Calculated properties

| crystal | symmetry | system | theory | remark | result |
|---|---|---|---|---|---|
| RhPdZnGa | - | (110) slab, thickness of about 8 Å, with substitution of the outermost Ga by Al | DFT (PBEsol) | doubtful | average DOS within approximately ±0.2 eV of the Fermi level 0.381 states/eV per atom |
| GdCo2B2 | I4/mmm | - | HSE06 hybrid DFT | doubtful: it includes the strain energy of another functional's geometry | formation enthalpy -0.31 eV/atom |
| Fe5Ga | Cmmm | - | MACE-MPA-0 (machine-learned potential) | without LO-TO splitting | highest phonon wavenumber at q = 0 (without LO–TO splitting) 280 1/cm |
| MgAgSe2O6 | C2/m | Bi substituting for Se, 1 in 6 | AM05 | doubtful: it includes the strain energy of another functional's geometry | substitution energy 0.39 eV |
| Co6Pt2Ni | C2/m | - | PET-OMat-S (machine-learned potential) | - | polycrystalline shear modulus in the Voigt-Reuss-Hill approximation 90.28 GPa; polycrystalline Young's modulus (Hill) 228.4 GPa; ν (Hill average) 0.265; longitudinal wave velocity of the polycrystalline aggregate 4.790 km/s; isotropic aggregate VS 2.707 km/s; Debye characteristic temperature from elastic data 391.3 K |
| Tl6SBr4 | P4/mnc | Cd at the Tl position (CdTl) (site 1 of 2), substitution level 1/24 | r2SCAN meta-GGA | - | unit-cell parameter a 8.788 Å; unit-cell parameter c 9.398 Å; mean dopant–nearest-neighbour distance 2.579 Å; volumetric strain based on volume per atom -0.941 % |
| KGa | Pnma | neutral He interstitial (He_i), 32-site supercell, μ_Ga at the Ga-rich limit | MS0 | doubtful: it includes the strain energy of another functional's geometry | defect formation enthalpy ΔHf 0.26 eV |
| Ag2In3Sn3 | C222 | - | SevenNet-l3i5 (machine-learned potential) | doubtful: it relaxed to a cell whose proportions differ from the given one's by over 8% | volume 25.2 Å³/atom |
| NiAgAl3 | R3m | neutral Ni-on-Al antisite (next to 3 Ni), 35-atom cell | r2SCAN meta-GGA | doubtful: a label or description may not fit the structure that was computed | avg. 1NN radial relaxation around the defect (+ outward, − inward) -0.108 Å |
| Mg3La4Ag | P4/mmm | neutral La antisite on the Mg site (LaMg) (14-fold site), 32 atoms per supercell | r2SCAN meta-GGA | - | average DOS within approximately ±0.4 eV of the Fermi level 1.003 states/eV per atom |
| Pd7Au5(100) slab | C2/m | film 19.2 angstroms in thickness | r2SCAN meta-GGA | - | average DOS within approximately ±0.2 eV of the Fermi level 1.181 states/eV per atom |
| La3Bi2S(11-20) slab | P-3m1 | film 8.9 angstroms in thickness | HSE06 hybrid DFT | doubtful: it includes the strain energy of another functional's geometry | E_surf 0.84 J/m^2 |
| TiW2 | Fd-3m | - | r2SCAN meta-GGA | - | unit-cell parameter a 7.449 Å |
| Ag5InSn | C2/c | - | DFT-LDA | - | average DOS within approximately ±0.4 eV of the Fermi level 0.262 states/eV per atom |
| Ti2CdC MAX phase | - | neutral Cd vacancy (VCd), 32-atom supercell, referenced to the pure elements | SOGGA | doubtful: it includes the strain energy of another functional's geometry | defect formation enthalpy ΔHf 2.09 eV |
| La4InGa3 | R-3m | - | HSE12s | - | calculated bandgap 0.00 eV |